First-principles data

## amorphous In-Ga-Zn oxide (In:Ga:Zn = 2:1:2), In atom (with a share of the trapped electrons; neighbours O at 2.16, 2.18, 2.35, 2.46 and 2.47 Å; nearest metal In at 2.81 Å; 4.37 Å from the defect) at interstitial H (charge -1; as a hydroxyl; nearest metals Ga at 2.3 Å, In at 2.4 Å, Zn at 2.7 Å, In at 2.7 Å and Zn at 2.8 Å)
DFT-r2SCAN results
remark: such values missed their lab check, which had only other elements; a learned potential made the glass; it may ionize in a larger cell; metals trap two of the electrons, and in HSE06 such forms are almost never as stable as charge +1
quadrupole coupling C_Q of ¹¹⁵In: -334 MHz
field-gradient asymmetry η: 0.49

## interstitial oxygen in amorphous indium gallium oxide (In:Ga = 3:1), site forming a peroxide in charge state 0, one O bonded to Ga (2.07 Å) and two In (2.25 and 2.61 Å), the other to two In (2.05 and 2.19 Å)
DFT-HSE06 results
remark: a learned potential made the glass; not checked against measurements, and a related check on crystals missed; a single hole may be bound too weakly; one site in one model
transition level below conduction band (0/-1): 0.33 eV
transition level below conduction band (-1/-2): 0.67 eV
transition level above valence band (0/-1): 1.93 eV
transition level above valence band (-1/-2): 1.59 eV

## clean monoclinic ZrO2(-111) substrate after PH3 adsorption, intact molecule, surface coverage 0.75 nm^-2
HSE06-D3//r2SCAN+rVV10 results
remark: not checked against measurements
adsorption energy (negative if bound): -0.82 eV

## atomic F adsorbed on bare Cu(100), coverage 0.99 per nm²
RPBE results
remark: the same calculation in r2SCAN+rVV10 missed its lab check
adsorption energy (negative if bound): -3.81 eV
adsorption energy (against half a free F2 molecule): -2.82 eV

## the aqueous cleavage of the In-O bond of In(OH)2(H2O)-OIn(OH)2(H2O) (a cluster model of In2O3) by H3PO4, 3 further explicit waters, etchant at 1 mol/L, a path on which the metal first binds the new group
ωB97M-V/SMD//B3LYP-D4 results
remark: this method missed its lab check; the metal has fewer neighbors than in many solids, so may react far more easily than its film; the metal may hold too few waters; ωB97M-V's barriers on metals are below measured ones; forms with a further bridge, which can be much lower, were left out
Gibbs energy barrier at 25 °C (largest rise from the reactants or any minimum reached first): 31.8 kJ/mol
log10 of the Eyring rate per bond in s⁻¹ (25 °C, 1 mol/L of etchant): 7.2

## gas-phase dissociative electron attachment e⁻ + Te(vinyl)2 → Te(vinyl) + C2H3⁻
r2SCAN-D4//ωB97X-D3(BJ) results
remark: not checked against measurements
thermochemical threshold energy at 0 K: 1.96 eV

## 4H-silicon carbide, fluorine–oxygen complex (F_i–O_i), 4H polytype, charge 0, spin 1/2, about Cs symmetry, nucleus: Si with 1 O at 1.75 Å, 1 F at 1.80 Å and 3 C at 1.89 Å, 2.72 Å from the atom with the most spin
r2SCAN on HSE06 geometries results
remark: this charge is never the stable one; the isotropic part lacks core polarization
isotropic ²⁹Si hyperfine coupling a: -42.8 MHz
axial ²⁹Si hyperfine coupling b (A∥ = a + 2b): -4.61 MHz

## tetragonal (P42/nmc) ZrO2 with Nb on 6.25% of the cation sites and N on 3.12% of the anion sites, stress-free, one quasi-random Zr30Nb2O62N2 cell
DFT-r2SCAN results
remark: not checked against measurements
calculated band gap (counting any defect levels): 3.79 eV

## O vacancy with added Cl near the amorphous SiO2/amorphous InGaZnO4 interface, at a depth of 0.3 Å in amorphous SiO2 from interface 1
HISS results
remark: one site in one model; a nearby site is lower; a lower state of another sort isn't counted; not checked against measurements
passivation reaction energy (negative if exothermic) exchanging atoms with Cl2 molecules (Fermi level at mid-gap of amorphous InGaZnO4): -0.48 eV
passivation reaction energy (negative if exothermic) from HCl, releasing 1/2 H2 (Fermi level at mid-gap of amorphous InGaZnO4): 0.54 eV

## gas-phase reaction InEt2(hmds) + H2O → InEt2(OH) + SiMe3(NHSiMe3), hmds: bis(trimethylsilyl)amido
transition-state theory on r2SCAN-D4//PBE0-D3(BJ) results
remark: not checked against measurements; the saddle lies below the separated products; the reactants first form a complex; the barrier from the reactants' complex may be much higher
log10 of the rate per molecule in s⁻¹ under 100 Pa of the co-reactant (200 °C): 5.2
log10 of the rate per molecule in s⁻¹ under 100 Pa of the co-reactant (300 °C): 4.7
log10 of the rate per molecule in s⁻¹ under 100 Pa of the co-reactant (400 °C): 4.3

## splitting of surface-bound PO into adsorbed oxygen and phosphorus atoms on Ni/Si-terminated NiSi(111)
r2SCAN+rVV10//rev-vdW-DF2 results
remark: the same calculation in rev-vdW-DF2 missed its lab check; no saddle, as the path falls straight to the products
energy of the proposed path's top above the adsorbed reactant: 0.30 eV

## Si–H bond cleavage by H2O in the Si(GeH3)2(SiH3)–H cluster model of SiGe in aqueous solution, microsolvated by 3 additional waters, in pure water, associative channel
ωB97M-V/SMD//B3LYP-D4 results
remark: this method missed its lab check
gas-phase electronic part of the Gibbs energy barrier at 25 °C: 135.7 kJ/mol
continuum solvation part of the Gibbs energy barrier at 25 °C: -30.9 kJ/mol
zero-point part of the Gibbs energy barrier at 25 °C: -9.9 kJ/mol
thermal enthalpy part of the Gibbs energy barrier at 25 °C: -1.6 kJ/mol
entropic (-TΔS) part of the Gibbs energy barrier at 25 °C: 48.8 kJ/mol

## amorphous InGaZnO4, Zn atom (bonded to 5 O at 1.96 to 2.38 Å), defect-free, quenched sample 6
HSE06 on r2SCAN geometries results
remark: such values missed their lab check; a learned potential made the glass
quadrupole coupling C_Q of ⁶⁷Zn: -19.0 MHz

## amorphous SiO2 with 4.1 OH per nm², reaction [C5H9O2]* + Ru(EtCp)2 → EtCp* + [C5H9O2]Ru(EtCp) (Ru(EtCp)2 = bis(ethylcyclopentadienyl)ruthenium) at a full inhibitor layer of pivalic acid (bound by tBuCOOH + OH* → C5H9O2* + H2O; 2.8 per nm²), 1.45 nm² cell, gas at 10 Pa
transition-state theory on r2SCAN+rVV10 results
remark: not checked against measurements; from a constrained structure, not a true saddle; one patch of a glass that a learned potential made; the slab has a lower form; with estimated vibrations
log10 of the prefactor of the reaction from the adsorbed state in s⁻¹ (250 °C): 11.1
log10 of the rate constant of the reaction from the adsorbed state in s⁻¹ (250 °C): -34.8

## orthorhombic Hf0.5Zr0.5O2(100) on amorphous SiO2, Hf atom (bonded to 6 O at 2.04 to 2.22 Å; 2.2 Å from the defect's centre; 1.5 Å into the orthorhombic Hf0.5Zr0.5O2 from the interface) at an O vacancy (charge +2; 0.4 Å into the orthorhombic Hf0.5Zr0.5O2 from the interface) in a stack
DFT-HSE06 results
remark: one small model of the interface; the alloy is an ordered stand-in; atoms move off their sites
intrinsic-atomic-orbital (IAO) charge of Hf (ground state): 1.60 e

## gaseous LaH, name: lanthanum monohydride
ωB97M-V//ωB97X-D3(BJ) results
remark: spin-contaminated; not a one-electron transition, so may not be a spectrum's first strong band
change in the cation's energy on relaxing from the neutral's geometry: -0.01 eV

## amorphous Ga-Zn oxide (Ga:Zn = 1:1), Zn atom (bonded to 4 O; 3.44 Å from the defect) at an O vacancy holding two H (charge 0; as two H on metals; the missing O was bonded to 2 Ga and 2 Zn; nearest metals Ga at 1.9 Å, Zn at 2.3 Å, Zn at 2.7 Å, Zn at 3.0 Å and Ga at 3.0 Å)
LAK on r2SCAN geometries results
remark: such values missed their lab check; a learned potential made the glass
quadrupole coupling C_Q of ⁶⁷Zn: -17.1 MHz

## nitrided SiO2 on the polar faces of 4H-SiC, Si atom (bonded to 2 O at 1.61 to 1.66 Å, 1 N at 1.75 Å and 1 Si at 2.45 Å; 1.4 Å from the defect's centre; 1.3 Å into the amorphous SiO2 from the interface at the Si face (0001) of 4H-SiC) at an O vacancy (charge 0; 0.9 Å into the amorphous SiO2 from the interface at the Si face (0001) of 4H-SiC) in a stack
PBEsol ΔSCF on HSE06 geometries results
remark: atoms' shifts narrowly missed their lab check; one small model of the interface; the frozen core made Si's shifts 12% too large in test molecules; includes this model's interface dipole
core-level Si 2p binding-energy shift (relative to the mean line inside the 4H-SiC without the defect): 1.00 eV
initial-state part of the Si 2p shift (relative to the mean line inside the 4H-SiC without the defect): 0.57 eV
final-state (screening) part of the Si 2p shift (relative to the mean line inside the 4H-SiC without the defect): 0.43 eV

## amorphous In-Ga-Zn oxide (In:Ga:Zn = 3:1:2), Zn atom (bonded to 4 O; 3.66 Å from the defect) at interstitial H (charge -1; as H on metal; nearest metals In at 1.7 Å, In at 3.1 Å, In at 3.3 Å, Ga at 3.6 Å and Zn at 3.7 Å)
DFT-r2SCAN results
remark: such values missed their lab check; a learned potential made the glass; usually not the lowest form at this charge
quadrupole coupling C_Q of ⁶⁷Zn: 27.6 MHz
field-gradient asymmetry η: 0.49

## Ir3HfB4 [P63/m], DFT-r2SCAN optimised crystal structure
PBEsol + Boltzmann transport with a constant relaxation time results
remark: the same calculation in r2SCAN missed its lab check on Hall coefficients for a constant mean free path; so anisotropic that a polycrystal's value can lie far from the mean
ordinary weak-field Hall coefficient at 295 K (negative if electron-like) (field along a): -4.84 ×10⁻¹⁰ m³/C
ordinary weak-field Hall coefficient at 295 K (negative if electron-like) (field along c): 2.39 ×10⁻¹⁰ m³/C
ordinary weak-field Hall coefficient at 295 K (negative if electron-like) (averaged over directions): -2.43 ×10⁻¹⁰ m³/C

## α-AlF3 [R-3c], Sb on Al's site, with the pure elements as reservoirs
DFT-HSE06 results
remark: not checked against measurements
formation energy with Fermi level at valence band top (charge -3): 36.46 eV

## amorphous Al2O3 on amorphous InGa3Zn2O8, O atom (bonded to 1 Al at 1.74 Å, 1 Ga at 1.85 Å and 1 Zn at 2.01 Å; 4.0 Å from the defect's centre; 1.1 Å into the amorphous InGa3Zn2O8 from the interface) at an O vacancy with added 2 H (charge +4; 1.1 Å into the amorphous Al2O3 from the interface) in a stack
r2SCAN ΔSCF on HSE06 geometries results
remark: atoms' shifts narrowly missed their lab check; one small model of the interface; includes a wider rearrangement of the stack; atoms move off their sites; the passivant doesn't stay bonded at the defect
core-level O 1s binding-energy shift (relative to the same atom without the defect): 1.10 eV

## the reaction Ru(CH2CHCHCH2)(CO)3(g) + 11 O3(g) → Ru(s) + 4 CO2(g) + 3 CO(g) + 11 O2(g) + 3 H2O(g)
r2SCAN+rVV10//rev-vdW-DF2 results
remark: this method missed its lab check, putting depositions too far uphill
electronic reaction energy: -40.20 eV
reaction free energy with each gas at 1 bar (200 °C): -46.31 eV
reaction free energy with each gas at 1 bar (300 °C): -47.60 eV
reaction free energy with each gas at 1 bar (400 °C): -48.85 eV

## bare Mo(110) surface, reaction C4H10O3P* → C4H10O2P* + O* at a full inhibitor layer of butylphosphonic acid (bound by BuPO3H2 → PC4H10O3* + ½ H2; 5.9 per nm²), 1.54 nm² surface unit cell
transition-state theory on optB88-vdW//r2SCAN+rVV10 results
remark: r2SCAN+rVV10 missed its lab check on layers' densities and losses; a structure isn't fully relaxed; faster ways of decomposing weren't searched; other bonds change too; the product can fall back, so it assumes a further step that takes 1 s; the products may lie far above their lowest places
log10 of the net rate per site in s⁻¹, ignoring competing reactions (150 °C): -3.7
log10 of the net rate per site in s⁻¹, ignoring competing reactions (250 °C): -1.3
log10 of the net rate per site in s⁻¹, ignoring competing reactions (350 °C): -1.0
log10 of the net rate per site in s⁻¹, ignoring competing reactions (450 °C): -0.9